Calculated properties

| formula | system | method | remark | result |
|---|---|---|---|---|
| α-cristobalite SiO2(101) with 4.9 single silanols per nm² | reaction O-Si(SiCl3)Cl2* + glycol → O-Si(SiCl3)Cl(OCH2CH2OH)* + HCl (co-reactant's ligand exchange; following O-H* + Si2Cl6 → O-Si(SiCl3)Cl2* + HCl; the grafted Si is bonded to one O of the surface; SiCl3 = trichlorosilyl), 1.63 nm² cell | transition-state theory on HSE06-D3(BJ)//r2SCAN+rVV10 | r2SCAN+rVV10 missed its lab check on barriers; a higher saddle may lie on the way | log10 of the first-order rate constant in s⁻¹ for barrier crossing from the adsorbed state at 300 °C 7.3; log10 of the first-order rate constant in s⁻¹ for barrier crossing from the adsorbed state at 400 °C 8.1 |
| Ge(110)-H surface | reaction H* + H* → H2(g) (recombinative desorption) at two top atoms that face each other across a trough (Ge-H and Ge-H), slab model with a 1.36 nm² lateral cell | transition-state theory on rev-vdW-DF2//r2SCAN+rVV10 | r2SCAN+rVV10 missed its lab check on barriers | log10(k/s⁻¹) at 300 °C 1.7; log10(k/s⁻¹) at 400 °C 3.7; log10(k/s⁻¹) at 500 °C 5.1 |
| α-Al2O3(0001) hydroxylated to 15.3 bridging OH/nm² | reaction O-H* + Pt(MeCp)Me3 → O-Pt(MeCp)Me2* + CH4 (first ligand exchange), simulation box cross-sectional area: 1.37 nm2 | transition-state theory on HSE06-D3(BJ)//r2SCAN+rVV10 | r2SCAN+rVV10 missed its lab check on barriers | log10 of the first-order rate constant in s⁻¹ for barrier crossing from the adsorbed state at 100 °C -16.7; log10 of the first-order rate constant in s⁻¹ for barrier crossing from the adsorbed state at 200 °C -10.6; log10 of the first-order rate constant in s⁻¹ for barrier crossing from the adsorbed state at 300 °C -6.7; log10 of the first-order rate constant in s⁻¹ for barrier crossing from the adsorbed state at 400 °C -3.9 |
| hydroxylated monoclinic HfO2(001), with 7.6 bridging OH per nm² | reaction O-H* + O-SiCl3* → (O)2SiCl2* + HCl (later ligand exchange; following O-H* + SiCl4 → O-SiCl3* + HCl; the grafted Si is bonded to two O and one OH of the surface), simulation box cross-sectional area: 1.06 nm2 | transition-state theory on r2SCAN+rVV10 | this method missed its lab check on barriers; the forward barrier counts from a state in which a bond has already changed; the products lie above the transition state | log10 of the rate constant of crossing the barrier from an intermediate in s⁻¹, 100 °C 2.7; log10 of the rate constant of crossing the barrier from an intermediate in s⁻¹, 200 °C 4.9; log10 of the rate constant of crossing the barrier from an intermediate in s⁻¹, 300 °C 6.3; log10 of the rate constant of crossing the barrier from an intermediate in s⁻¹, 400 °C 7.3 |